Simulation summary

ScAuSi in P6̄m2 by r²SCAN + Boltzmann transport with electron-phonon scattering (remark: this method missed its lab check) => electron-phonon resistivity at 295 K along [100] 42.9 μΩ-cm, c-axis phonon-limited resistivity at 295 K 123 μΩ-cm, electron-phonon resistivity ρe-ph at 295 K (inverse of the orientationally averaged conductivity) 54.8 μΩ-cm, λ_mfp at 295 K, from ρλ/ρe-ph 20.0 nm
B32 LiGa by r²SCAN + Boltzmann transport with electron-phonon scattering (remark: this method missed its lab check) => resistivity due to electron-phonon scattering at 295 K 37.7 μΩ-cm, λ_mfp at 295 K, from ρλ/ρe-ph 20.8 nm
LuPd2Si2 in I4/mmm by r²SCAN with spin–orbit coupling + Boltzmann transport (remark: the same calculation in r2SCAN missed its lab check) => electron-phonon resistivity at 295 K along [100] 22.8 μΩ-cm, c-axis phonon-limited resistivity at 295 K 9.61 μΩ-cm, direction-averaged phonon-limited resistivity at 295 K 15.6 μΩ-cm
Ti2Cu in I4/mmm by RPBE + Boltzmann transport with electron-phonon scattering (remark: the same calculation in r2SCAN missed its lab check) => electron-phonon resistivity at 295 K along [100] 25.8 μΩ-cm, c-axis phonon-limited resistivity at 295 K 25.5 μΩ-cm, electron-phonon resistivity ρe-ph at 295 K (inverse of the orientationally averaged conductivity) 25.7 μΩ-cm, λ_mfp at 295 K, from ρλ/ρe-ph 6.57 nm
PtHg₂ in P4/mmm by PBEsol + Boltzmann transport with electron-phonon scattering (remark: the same calculation in r2SCAN missed its lab check; the lattice has imaginary phonons at 295 K in one or more functionals) => electron-phonon resistivity at 295 K along [100] 6.86 μΩ-cm, c-axis phonon-limited resistivity at 295 K 12.4 μΩ-cm, electron-phonon resistivity ρe-ph at 295 K (inverse of the orientationally averaged conductivity) 8.07 μΩ-cm, λ_mfp at 295 K, from ρλ/ρe-ph 16.2 nm
D022 NbNi₃ by PBEsol + Boltzmann transport with electron-phonon scattering (remark: the same calculation in r2SCAN missed its lab check) => electron-phonon resistivity at 295 K along [100] 8.94 μΩ-cm, c-axis phonon-limited resistivity at 295 K 16.7 μΩ-cm, electron-phonon resistivity ρe-ph at 295 K (inverse of the orientationally averaged conductivity) 10.6 μΩ-cm, λ_mfp at 295 K, from ρλ/ρe-ph 12.3 nm
Os₂Al₃ in I4/mmm by RPBE + Boltzmann transport (remark: the same calculation in r2SCAN missed its lab check) => electron-phonon resistivity at 295 K along [100] 11.4 μΩ-cm, c-axis phonon-limited resistivity at 295 K 49.3 μΩ-cm, direction-averaged phonon-limited resistivity at 295 K 15.3 μΩ-cm
Re3N in P-6m2 by RPBE + Boltzmann transport (remark: the same calculation in r2SCAN missed its lab check) => electron-phonon resistivity at 295 K along [100] 18.2 μΩ-cm, c-axis phonon-limited resistivity at 295 K 11.4 μΩ-cm, direction-averaged phonon-limited resistivity at 295 K 15.2 μΩ-cm
tetragonal PdO in P42/mmc by PBEsol + Boltzmann transport with electron-phonon scattering (remark: the same calculation in r2SCAN missed its lab check; it has a gap, or nearly one, in some functional, so may be no metal) => electron-phonon resistivity at 295 K along [100] 18.3 μΩ-cm, c-axis phonon-limited resistivity at 295 K 40.2 μΩ-cm, electron-phonon resistivity ρe-ph at 295 K (inverse of the orientationally averaged conductivity) 22.4 μΩ-cm, λ_mfp at 295 K, from ρλ/ρe-ph 20.2 nm
ordered PtCd₀.₅Zn₀.₅ in P4/mmm by r²SCAN with spin–orbit coupling + Boltzmann transport (remark: the same calculation in r2SCAN missed its lab check) => electron-phonon resistivity at 295 K along [100] 4.36 μΩ-cm, c-axis phonon-limited resistivity at 295 K 3.16 μΩ-cm, direction-averaged phonon-limited resistivity at 295 K 3.87 μΩ-cm
Ti2AlC MAX phase in P63/mmc by RPBE + Boltzmann transport (remark: the same calculation in r2SCAN missed its lab check) => electron-phonon resistivity at 295 K along [100] 9.09 μΩ-cm, c-axis phonon-limited resistivity at 295 K 37.0 μΩ-cm, direction-averaged phonon-limited resistivity at 295 K 12.1 μΩ-cm
Ga (gallium) in Cmcm, lattice constants a < c < b by r²SCAN + Boltzmann transport with electron-phonon scattering (remark: the lattice has imaginary phonons at 295 K in one or more functionals) => electron-phonon resistivity at 295 K along [100] 12.0 μΩ-cm, electron-phonon resistivity at 295 K along [010] 10.1 μΩ-cm, c-axis phonon-limited resistivity at 295 K 7.83 μΩ-cm, electron-phonon resistivity ρe-ph at 295 K (inverse of the orientationally averaged conductivity) 9.68 μΩ-cm, λ_mfp at 295 K, from ρλ/ρe-ph 7.42 nm
CaC2-type yttrium dicarbide by PBEsol + Boltzmann transport (remark: the same calculation in r2SCAN missed its lab check) => electron-phonon resistivity at 295 K along [100] 15.3 μΩ-cm, c-axis phonon-limited resistivity at 295 K 9.06 μΩ-cm, direction-averaged phonon-limited resistivity at 295 K 12.5 μΩ-cm
fluorite-type scandium dihydride by RPBE + Boltzmann transport with electron-phonon scattering (remark: the same calculation in r2SCAN missed its lab check) => resistivity due to electron-phonon scattering at 295 K 13.4 μΩ-cm, λ_mfp at 295 K, from ρλ/ρe-ph 9.65 nm
half-Heusler YAuPb by PBEsol + Boltzmann transport with electron-phonon scattering (remark: the same calculation in r2SCAN missed its lab check; its Fermi surface is small, so slight doping could change this greatly; it has a gap, or nearly one, in some functional, so may be no metal; may not be converged) => resistivity due to electron-phonon scattering at 295 K 170 μΩ-cm, λ_mfp at 295 K, from ρλ/ρe-ph 24.2 nm
D8m pentamolybdenum trisilicide by RPBE + Boltzmann transport (remark: the same calculation in r2SCAN missed its lab check; the mean free path is too short for Boltzmann transport to be reliable) => electron-phonon resistivity at 295 K along [100] 45.1 μΩ-cm, c-axis phonon-limited resistivity at 295 K 54.4 μΩ-cm, direction-averaged phonon-limited resistivity at 295 K 47.8 μΩ-cm